Simulation summary

1. boron nitride in F-43m, #216, B self-interstitial (B_i), +3 charge state, Td symmetry: PBEsol at r2SCAN's lattice average distance between the defect B atom and 4 neighboring N atoms 1.524 angstrom